At the r2SCANh level, Cu15B16HSe31S (P1) shows a calculated band gap of 2.31 eV.
According to DD-r2SCANH, MgPS3F (R-3) has a calculated band gap of 4.67 eV.
According to HSE06, Mg4Sb2O9 (P-3c1, trigonal) has a calculated band gap of 3.93 eV.
According to HSE06, AlGaZnO4 (Imma, orthorhombic) has a calculated band gap of 5.09 eV.
According to DD-r2SCANH with spin-orbit coupling, W3Al2Li2TeO16 (P1, triclinic) has a calculated band gap of 5.32 eV.
According to r2SCAN, MgZrAs2 (P63mc) has a calculated band gap of 0.00 eV.
According to HSE06, Al2Sc2Si2C5 (R-3m, rhombohedral) has a calculated band gap of 0.76 eV.
At the PBE0 level, Be2Sr3Ba3O8 (R32, rhombohedral) shows a calculated band gap of 5.28 eV.
According to HSE06, Bi2Ca4O9 (P-3c1, trigonal) has a calculated band gap of 3.14 eV.
At the HSE06+D3 level, AlAuTe2 (I-42d, tetragonal) shows a calculated band gap of 1.40 eV.
According to r2SCAN+U+rVV10, CuO2 (Pnnm) has a calculated band gap of 0.92 eV.
According to HSE06, W4VMnSe12 (P1, triclinic) has a calculated band gap of 0.00 eV.